DFT results

[WC] MgZrPdIn in F-43m: volume = 18.9 Å³/atom
[SOGGA] Ti-Zn-Ga compound Ti6ZnGa in Pm-3, No. 200, +3% biaxial strain in the (001) plane: density of states within about 0.2 eV of the Fermi level = 0.924 states/eV per atom, energy relative to the unstrained cell = 21.08 meV/atom, mean in-plane stress, positive in tension = 7.421 GPa
[hybrid DFT (HSE06)] Cr2Zr2CN3 in Imm2, No. 44, spins ferromagnetic: magnetic moment = 0.34 μB/atom
[HSE06+D3(BJ)] TiZr2S2Se4 in P3m1, No. 156, -2% biaxial strain in the (0001) plane (remark: doubtful): computed smallest direct gap = 0.694 eV
[DFT-PBEsol] Y4Hf2As5P in Cm, +2.4% uniaxial strain along [010]: density of states within about 0.4 eV of the Fermi level = 0.288 states/eV per atom, energy relative to the unstrained cell = 5.077 meV/atom, uniaxial stress, positive in tension = 3.158 GPa
[LDA (VWN)] GeSb4STe6 in P-3m1, No. 164 (remark: doubtful: the gap is so narrow that the bands may be inverted): hole mass (harmonic mean over directions) = 0.106 m_e
[MACE-MPA-0 (machine-learned potential)] ordered W0.75Mo0.25Mn2 in P3m1, No. 156: elastic constant C44 = 90.92 GPa, Poisson's ratio (Hill average) = 0.315, longitudinal speed of sound in a polycrystal = 5.355 km/s, transverse speed of sound in a polycrystal = 2.784 km/s, elastic Debye temperature = 399.0 K
[hybrid DFT (HSE06)] ordered GeSe0.25Te0.75 in Cm, No. 8, -2.4% biaxial strain in the (001) plane: lattice constant a = 7.417 Å, lattice constant b = 4.021 Å, lattice constant c = 14.19 Å, density = 6.059 g/cm³, mean distance to the nearest neighbour = 2.722 Å, shortest distance from Se to its first shell of neighbours = 2.619 Å
[DFT (r2SCAN)] Mg-Mo-Ni-Rh compound Mg2Mo4NiRh5 in I4/mmm, No. 139, +1% biaxial strain in the (001) plane: lattice constant a = 3.975 Å, lattice constant c = 22.08 Å, density = 9.571 g/cm³, mean distance to the nearest neighbour = 2.686 Å, shortest distance from Ni to its first shell of neighbours = 2.729 Å, longest distance from Ni to its first shell of neighbours = 2.811 Å
[hybrid DFT (HSE06)] Hg3Mg3Se4Te2 in P3m1, No. 156, at 1 GPa: computed band gap = 0.40 eV
[TM] MnRhCoSi in F-43m, -1% biaxial strain in the (001) plane: density of states within about 0.2 eV of the Fermi level = 0.254 states/eV per atom, mean Fermi velocity = 6.207 10⁵ m/s, spin polarisation near the Fermi level = 99.95 %, largest spin moment on one atom = 3.305 μB
[G0W0+BSE] C6Br4O6Ru2 in C2/m, No. 12, at 4 GPa: binding energy of the lowest direct exciton = 1.210 eV, energy of the lowest bright exciton = 4.039 eV, refractive index at 589 nm with excitons = 1.995
[rSCAN] hafnium chromium aluminum carbide (Hf3CrAl2C2) in P3m1, No. 156, on the lattice of Ti3CrAl2C2: density of states within about 0.2 eV of the Fermi level = 0.366 states/eV per atom
[MACE-MPA-0 (machine-learned potential)] In4Al3P4Bi3 in R3m, No. 160: bulk modulus = 56 GPa
[SCAN] W-Rh-Al compound WRh2Al in P4/mmm, No. 123, -1% biaxial strain in the (100) plane: computed band gap = 0.00 eV
[DFT (r2SCAN)] strontium silver zinc phosphide (Sr3Ag2Zn2P4) in P-3m1, No. 164, +1.2% biaxial strain in the (10-10) plane: density of states within about 0.4 eV of the Fermi level = 0.063 states/eV per atom, energy relative to the unstrained cell = 2.296 meV/atom, mean in-plane stress, positive in tension = 1.469 GPa